## reaction Ru(cymene)(tmm)* + O* → Ru(cyclo[C(C(CH3)2)CHCHC(CH3)CHCH])(tmm)* + OH* on Ru(0001), cymene: p-cymene, tmm: trimethylenemethane
RPBE//rev-vdW-DF2 results
remark: only an estimate, as no saddle converged
barrier height from the separately adsorbed reactants: 1.56 eV

## reaction Co(CH3CH(CH2)CH3)(tmeda)Cl* + H* → Co(tmeda)Cl* + CH3CH(CH3)CH3* on Al/Co-terminated CoAl(110), tmeda: tetramethylethylenediamine
RPBE//rev-vdW-DF2 results
remark: a bond is so stretched that an adsorbate may be little more than its pieces; may include the slab's own magnetism; the barrier may be far too high, as the path may not begin at the reactant's lowest pose; the path may not begin at the reactant's pose; further bonds break past the saddle
barrier height from the separately adsorbed reactants: 0.78 eV

## reaction Mo(N(CH3)2)2* + H* → Mo(N(CH3)2)* + HN(CH3)2* on Si-terminated tetragonal MoSi2(112)
optB88-vdW//rev-vdW-DF2 results
remark: the same calculation in rev-vdW-DF2 missed its lab check
barrier height from the separately adsorbed reactants: 1.78 eV

## elementary step BH3* + Cl* → BH2* + HCl* on Mo(321)
r2SCAN+rVV10//rev-vdW-DF2 results
remark: the same calculation in rev-vdW-DF2 missed its lab check; the barrier may be too low, as DFT didn't follow the whole path
barrier height from the separately adsorbed reactants: 3.08 eV

## elementary step CHCHCHCHCCHO* + O* → CCHCHCHCCHO* + OH* on Ir(211)
r2SCAN+rVV10//rev-vdW-DF2 results
remark: the same calculation in rev-vdW-DF2 missed its lab check; a much lower path may exist
barrier height from the separately adsorbed reactants: 2.62 eV

## Langmuir–Hinshelwood step Al(CH3)(a) + H(a) → Al(a) + CH4(a) on the (211) face of Rh
rev-vdW-DF2 results
remark: this method missed its lab check
barrier height from the separately adsorbed reactants: 1.17 eV

## the reaction Al(CH3)3F* + TiF3* → Al(CH3)2F* + Ti(CH3)F3* on Al-terminated Al3Ti(110)
optB88-vdW//rev-vdW-DF2 results
remark: the same calculation in rev-vdW-DF2 missed its lab check
barrier height from the separately adsorbed reactants: 0.16 eV

## the reaction CH3CH(CH3)NC(CH3)NC(CH2)CH2* + O* → CH3C(CH3)NC(CH3)NC(CH2)CH2* + OH* on Cu(111)
RPBE//rev-vdW-DF2 results
barrier height from the separately adsorbed reactants: 0.90 eV

## reaction W(N(CH3)2)* + H* → W* + HN(CH3)2* on W(110)
RPBE//rev-vdW-DF2 results
remark: the saddle is only one stage's, and another may be higher; DFT didn't follow the whole path
barrier height from the separately adsorbed reactants: 0.99 eV

## the reaction MoF6* + H* → MoF5* + HF* on Si-terminated Mo5Si3(110)
r2SCAN+rVV10//rev-vdW-DF2 results
remark: the same calculation in rev-vdW-DF2 missed its lab check; a much lower path may exist; DFT didn't follow the whole path
barrier height from the separately adsorbed reactants: 2.09 eV

## elementary step HI* + O* → OH* + I* on NbSi2(10-12) with Si termination
RPBE//rev-vdW-DF2 results
remark: the surface itself rearranges
barrier height from the separately adsorbed reactants: 0.08 eV

## TaCl* + H* → Ta* + HCl* on an Al-terminated Al3Ta(110) slab
r2SCAN+rVV10//rev-vdW-DF2 results
remark: the same calculation in rev-vdW-DF2 missed its lab check; a lower minimum lies just before the saddle; the top lies below the separated reactants or products
barrier height from the separately adsorbed reactants: 2.33 eV

## the reaction Al(N(CH3)2)2* + ScCl3* → Al(N(CH3)2)2Cl* + ScCl2* on Al/Sc-terminated Al3Sc(111)
rev-vdW-DF2 results
remark: this method missed its lab check
barrier height from the separately adsorbed reactants: 0.95 eV

## reaction Ti(CH3CH(CH3)O)4* + H* → Ti(CH3CH(CH3)O)3* + CH3CH(CH3)OH* on Si-terminated C54-TiSi2(111)
RPBE//rev-vdW-DF2 results
remark: the saddle is only one stage's, and another may be higher; DFT didn't follow the whole path
barrier height from the separately adsorbed reactants: 1.63 eV

## Langmuir–Hinshelwood step acac(a) + HCOOH(a) → Hacac(a) + HCOO(a) over Co(0001), Hacac: acetylacetone (enol), acac: acetylacetonate
RPBE//rev-vdW-DF2 results
barrier height from the separately adsorbed reactants: 0.93 eV

## the reaction Al(CH3)2* + Ti(CH3)Cl3* → Al(CH3)2Cl* + Ti(CH3)Cl2* on Al-terminated γ-TiAl(110)
optB88-vdW//rev-vdW-DF2 results
remark: the same calculation in rev-vdW-DF2 missed its lab check; only an estimate, as no saddle converged
barrier height from the separately adsorbed reactants: 0.43 eV

## reaction RuCl4* + Si* → RuCl3* + SiCl* on Ru/Si-terminated CsCl-type RuSi(110)
optB88-vdW//rev-vdW-DF2 results
remark: the same calculation in rev-vdW-DF2 missed its lab check; the barrier may be too low, as DFT didn't follow the whole path
barrier height from the separately adsorbed reactants: 0.45 eV

## the reaction AlH(CH3)2* + RhCl(CO)2* → AlH(CH3)2Cl* + Rh(CO)2* on Al/Rh-terminated RhAl(110)
rev-vdW-DF2 results
remark: this method missed its lab check; a bond is so stretched that an adsorbate may be little more than its pieces; the barrier may be far too high, as the path may not begin at the reactant's lowest pose
barrier height from the separately adsorbed reactants: 0.39 eV

## the reaction NiCl2* + H* → NiCl* + HCl* on Ni/Si-terminated NiSi(111)
optB88-vdW//rev-vdW-DF2 results
remark: the same calculation in rev-vdW-DF2 missed its lab check; the saddle is only one stage's, and another may be higher; a lower minimum lies just before the saddle; DFT didn't follow the whole path
barrier height from the separately adsorbed reactants: 1.21 eV

## the reaction Pt(CH3)2* + H* → Pt(CH3)* + CH4* on Si-terminated PtSi(011) (axes b < a < c)
RPBE//rev-vdW-DF2 results
remark: a pose with a barely broken bond is lower; a much lower path may exist
barrier height from the separately adsorbed reactants: 1.34 eV

## the reaction NH3* + O* → NH2* + OH* on N-terminated ε-TaN(10-11)
r2SCAN+rVV10//rev-vdW-DF2 results
remark: the same calculation in rev-vdW-DF2 missed its lab check
barrier height from the separately adsorbed reactants: 0.92 eV